## Si0.5Ge0.5(100)-p(2×2) buckled dimers + 8.2 Cl/nm² (adsorbed on the bare surface), removal of one surface atom as SiCl2(g), A = 1.23 nm² per surface cell
r²SCAN+rVV10 results
remark: not checked against measurements; a rebuilt layer, which a real surface needn't reach; an upper bound; one random arrangement of the alloy
removal energy (at the easiest site found, with any ligands taken from the surface): 2.95 eV

## Nb(110) + 26.1 O/nm² (adsorbed on the bare surface), removal of one surface atom as Nb(g), A = 0.92 nm² per surface cell
r²SCAN+rVV10 results
remark: not checked against measurements; a rebuilt layer, which a real surface needn't reach; an upper bound
removal energy (at the easiest site found, with any ligands taken from the surface): 9.00 eV

## HF-covered tetragonal SrTiO3(001), SrO-terminated, at 9.9 HF per nm², starting from the bare surface, removal of one surface atom as TiF4(g), A = 1.21 nm² per surface cell
r²SCAN+rVV10 results
remark: not checked against measurements; a rebuilt layer, which a real surface needn't reach; an upper bound
removal energy (at the easiest site found, with any ligands taken from the surface): 5.81 eV

## rearranged form of amorphous Ta2O5 with OH, after adsorbing 6.3 HCl per nm², removal of one surface atom as TaCl5(g), 1.27 nm² cell
rev-vdW-DF2//r²SCAN+rVV10 results
remark: not checked against measurements; a rebuilt layer, which a real surface needn't reach; an upper bound; one patch of a glass that a learned potential made; the starting surface has a lower form
removal energy (at the easiest site found, with any ligands taken from the surface): 3.30 eV

## I-adsorbed Si(100) (θ = 10.2 I/nm², clean starting surface: p(2×2), buckled dimers), removal of one surface atom as SiI2(g), A = 1.18 nm² per surface cell
r²SCAN+rVV10 results
remark: not checked against measurements; a rebuilt layer, which a real surface needn't reach; an upper bound
removal energy (at the easiest site found, with any ligands taken from the surface): 1.24 eV

## clean CoSi2(111) (Si-Co-Si trilayer at the surface) after uptake of 16.4 S/nm², removal of one surface atom as Co(g), A = 1.10 nm² per surface cell
RPBE//r²SCAN+rVV10 results
remark: not checked against measurements; a rebuilt layer, which a real surface needn't reach; an upper bound
removal energy (at the easiest site found, with any ligands taken from the surface): 4.92 eV

## rearranged form of fluorinated rutile TiO2(110), with terminal F and bridging F, after replacing 5.2 O per nm² by 2 F each, removal of one surface atom as TiF4(g), 1.15 nm² cell
rev-vdW-DF2//r²SCAN+rVV10 results
remark: not checked against measurements; a rebuilt layer, which a real surface needn't reach; an upper bound; sensitive to the slab's thickness
removal energy (at the easiest site found, with any ligands taken from the surface): 2.26 eV

## Br-adsorbed ZrN(100) (θ = 9.5 Br/nm², initially adsorbate-free surface), removal of one surface atom as ZrBr4(g), A = 0.84 nm² per surface cell
r²SCAN+rVV10 results
remark: not checked against measurements; an upper bound
removal energy (at the easiest site found, with any ligands taken from the surface): 3.01 eV

## initially bare Ir(111), after adsorbing 11.8 H per nm², removal of one surface atom as IrH(g), 0.76 nm² cell
RPBE//r²SCAN+rVV10 results
remark: not checked against measurements; an upper bound
removal energy (at the easiest site found, with any ligands taken from the surface): 6.69 eV

## initially bare Al(100), after adsorbing 9.4 N per nm², removal of one surface atom as Al(g), 1.27 nm² cell
rev-vdW-DF2//r²SCAN+rVV10 results
remark: not checked against measurements; a rebuilt layer, which a real surface needn't reach; an upper bound
removal energy (at the easiest site found, with any ligands taken from the surface): 4.13 eV

## initially bare Ru(10-10), after adsorbing 4.4 Cl per nm², removal of one surface atom as RuCl3(g), 0.92 nm² cell
RPBE//r²SCAN+rVV10 results
remark: not checked against measurements; an upper bound; its electronic state is in doubt; r2SCAN+rVV10's magnetism here may be an artefact
removal energy (at the easiest site found, with any ligands taken from the surface): 7.10 eV

## H/c-TaN(100) (cubic phase) with 15.6 H atoms nm⁻² adsorbed on the originally clean surface, removal of one surface atom as Ta(g), A = 0.77 nm² per surface cell
rev-vdW-DF2//r²SCAN+rVV10 results
remark: not checked against measurements; a rebuilt layer, which a real surface needn't reach; an upper bound; its electronic state is in doubt; r2SCAN+rVV10's magnetism here may be an artefact; the slab may be too thin; the starting surface has a lower form
removal energy (at the easiest site found, with any ligands taken from the surface): 9.99 eV

## partially F-substituted Ge(100)-(2×1):Cl (one Cl per dimer atom, 3.1 Cl nm⁻² exchanged for F), removal of one surface atom as GeF2(g), A = 1.28 nm² per surface cell
HSE06//r²SCAN+rVV10 results
remark: not checked against measurements; an upper bound
removal energy (at the easiest site found, with any ligands taken from the surface): 3.06 eV

## 4H-SiC(000-1):H (one H per top C atom) following adsorption of 2.0 O per square nanometre, removal of one surface atom as CO2(g), A = 0.98 nm² per surface cell
rev-vdW-DF2//r²SCAN+rVV10 results
remark: not checked against measurements; a rebuilt layer, which a real surface needn't reach; an upper bound; on the hexagonally stacked one of this polytype's two terraces
removal energy (at the easiest site found, with any ligands taken from the surface): 5.82 eV

## rearranged bare C54-TiSi2(001) carrying 7.7 adsorbed F per nm², removal of one surface atom as SiF4(g), A = 1.57 nm² per surface cell
rev-vdW-DF2//r²SCAN+rVV10 results
remark: not checked against measurements; a rebuilt layer, which a real surface needn't reach; an upper bound
removal energy (at the easiest site found, with any ligands taken from the surface): 0.53 eV

## HF-loaded (6.1 per nm²) GaN(10-10) with one F bound to each top Ga and one H bound to each top N, removal of one surface atom as NH3(g), A = 0.99 nm² per surface cell
RPBE//r²SCAN+rVV10 results
remark: not checked against measurements; a rebuilt layer, which a real surface needn't reach; an upper bound
removal energy (at the easiest site found, with any ligands taken from the surface): 0.67 eV

## diamond(100)-(2×1), with one H on each dimer atom, after replacing 7.9 H per nm² by F, removal of one surface atom as CF4(g), 1.01 nm² cell
RPBE//r²SCAN+rVV10 results
remark: not checked against measurements; an upper bound
removal energy (at the easiest site found, with any ligands taken from the surface): 7.16 eV

## Ag(111) + 3.5 Br/nm² (adsorbed on the bare surface), removal of one surface atom as Ag(g), A = 0.86 nm² per surface cell
rev-vdW-DF2//r²SCAN+rVV10 results
remark: not checked against measurements; an upper bound
removal energy (at the easiest site found, with any ligands taken from the surface): 3.10 eV

## initially bare GaAs(110), after adsorbing 2.2 HBr per nm², removal of one surface atom as GaBr(g), 1.35 nm² cell
RPBE//r²SCAN+rVV10 results
remark: not checked against measurements; an upper bound
removal energy (at the easiest site found, with any ligands taken from the surface): 1.48 eV

## initially bare Rh(100), after adsorbing 27.9 F per nm², removal of one surface atom as Rh(g), 1.15 nm² cell
r²SCAN+rVV10 results
remark: not checked against measurements; a rebuilt layer, which a real surface needn't reach; an upper bound; its electronic state is in doubt; r2SCAN+rVV10's magnetism here may be an artefact
removal energy (at the easiest site found, with any ligands taken from the surface): 5.74 eV

## Ta(110) + 13.0 Cl/nm² (adsorbed on the bare surface), removal of one surface atom as TaCl5(g), A = 0.92 nm² per surface cell
r²SCAN+rVV10 results
remark: not checked against measurements; an upper bound
removal energy (at the easiest site found, with any ligands taken from the surface): 2.83 eV

## (0001)-oriented β-phase Si3N4 with surface densities of 6.0 F/nm² and 6.0 NH/nm², onto which 4.0 HF/nm² have then adsorbed, removal of one surface atom as SiF4(g), A = 1.50 nm² per surface cell
HSE06//r²SCAN+rVV10 results
remark: not checked against measurements; a rebuilt layer, which a real surface needn't reach; an upper bound
removal energy (at the easiest site found, with any ligands taken from the surface): 3.10 eV

## Cl-adsorbed In0.5Ga0.5As(110) (θ = 16.5 Cl/nm², initially adsorbate-free surface), removal of one surface atom as InCl3(g), A = 1.46 nm² per surface cell
RPBE//r²SCAN+rVV10 results
remark: not checked against measurements; a rebuilt layer, which a real surface needn't reach; an upper bound; the alloy is an ordered stand-in
removal energy (at the easiest site found, with any ligands taken from the surface): 0.06 eV

## N-adsorbed InP(110) (θ = 1.4 N/nm², initially adsorbate-free surface), removal of one surface atom as In(g), A = 1.47 nm² per surface cell
rev-vdW-DF2//r²SCAN+rVV10 results
remark: not checked against measurements; a rebuilt layer, which a real surface needn't reach; an upper bound; this coverage is unstable against its neighbours, or a lower structure was missed
removal energy (at the easiest site found, with any ligands taken from the surface): 2.44 eV

## Au(111) + 13.7 F/nm² (adsorbed on the bare surface), removal of one surface atom as AuF(g), A = 0.87 nm² per surface cell
r²SCAN+rVV10 results
remark: not checked against measurements; a rebuilt layer, which a real surface needn't reach; an upper bound
removal energy (at the easiest site found, with any ligands taken from the surface): 3.40 eV

## 0.9 HF/nm² adsorbed on hydroxylated monoclinic ZrO2(001) with an initial bridging-OH coverage of 7.5 nm⁻², removal of one surface atom as H2O(g), A = 1.07 nm² per surface cell
RPBE//r²SCAN+rVV10 results
remark: not checked against measurements; an upper bound
removal energy (at the easiest site found, with any ligands taken from the surface): 0.78 eV

## initially bare HfN(100), after adsorbing 14.7 F per nm², removal of one surface atom as HfF4(g), 0.81 nm² cell
r²SCAN+rVV10 results
remark: not checked against measurements; a rebuilt layer, which a real surface needn't reach; an upper bound; r2SCAN+rVV10's magnetism here may be an artefact
removal energy (at the easiest site found, with any ligands taken from the surface): 3.74 eV

## Pd(111) + 11.4 O/nm² (adsorbed on the bare surface), removal of one surface atom as Pd(g), A = 0.79 nm² per surface cell
rev-vdW-DF2//r²SCAN+rVV10 results
remark: not checked against measurements; a rebuilt layer, which a real surface needn't reach; an upper bound; its electronic state is in doubt; r2SCAN+rVV10's magnetism here may be an artefact
removal energy (at the easiest site found, with any ligands taken from the surface): 4.36 eV

## HF/SiO2(0001) (α-quartz, 2.8 molecules nm⁻² adsorbed on the clean siloxane-bridged surface), removal of one surface atom as H2O(g), A = 1.44 nm² per surface cell
HSE06//r²SCAN+rVV10 results
remark: not checked against measurements; a rebuilt layer, which a real surface needn't reach; an upper bound
removal energy (at the easiest site found, with any ligands taken from the surface): 1.87 eV

## SnO2(110) (rutile, initially clean) following 1:2 O-to-F exchange of 3.1 O/nm², removal of one surface atom as SnF4(g), A = 1.29 nm² per surface cell
rev-vdW-DF2//r²SCAN+rVV10 results
remark: not checked against measurements; an upper bound; sensitive to the slab's thickness
removal energy (at the easiest site found, with any ligands taken from the surface): 5.32 eV